YScInN3 (Cmmm), neutral Sc vacancy, 24-atom cell
functional: PBE
mean radial displacement of the defect's first coordination shell (positive outward): 0.208 Å
largest displacement of a host atom: 0.295 Å